- gas-phase dissociation MgCp(SiH3) → MgCp + SiH3: B2GP-PLYP-D3(BJ)//ωB97X-D3(BJ) (remark: not checked against measurements) ΔE_diss(0 K) 2.58 eV
- gas-phase dissociation RuH(hfac)(CO)2 → RuH(CO)2 + hfac, hfac: hexafluoroacetylacetonato: r2SCAN-D4//ωB97X-D3(BJ) (remark: not checked against measurements) ΔE_diss(0 K) 4.91 eV
- the gas-phase dissociation MgCpCl → MgCp + Cl: ωB97M-V//ωB97X-D3(BJ) (remark: not checked against measurements) ΔE_diss(0 K) 4.98 eV
- the gas-phase dissociation Mg(OH)(acac) → Mg(OH) + acac, acac: acetylacetonato: B2GP-PLYP-D3(BJ)//ωB97X-D3(BJ) (remark: not checked against measurements) ΔE_diss(0 K) 5.25 eV
- gas-phase dissociation MgCp(SiMe3) → MgCp + SiMe3: ωB97M-V//ωB97X-D3(BJ) (remark: not checked against measurements) ΔE_diss(0 K) 2.59 eV
- gas-phase dissociation NbCl4(NHtBu) → NbCl4 + NHtBu: r2SCAN-D4//ωB97X-D3(BJ) (remark: not checked against measurements) ΔE_diss(0 K) 2.65 eV
- gas-phase dissociation Ni(CO)2(NCMe) → Ni(CO)(NCMe) + CO, NCMe: acetonitrile: PBE0-D3(BJ)//ωB97X-D3(BJ) (remark: not checked against measurements) ΔE_diss(0 K) 1.30 eV
- gas-phase dissociation ScCp2(SiH3) → ScCp2 + SiH3: B2GP-PLYP-D3(BJ)//ωB97X-D3(BJ) (remark: not checked against measurements) ΔE_diss(0 K) 2.61 eV